Calculated properties

When randomly distributed Ru_Cu substitutional defects in CuAl2 (No. 140) (9% of Cu sites, equivalent to 2.9 per 100 total lattice sites) is calculated with DFT (PBEsol), the smallest nearest-neighbour separation between ruthenium atoms is 2.62 Å, the shortest Ru–Cu distance is 2.46 Å, the shortest Ru–Al distance is 2.50 Å, the smallest nearest-neighbour separation between copper atoms is 2.31 Å, the shortest Cu–Al distance is 2.51 Å and the smallest nearest-neighbour separation between aluminum atoms is 2.69 Å.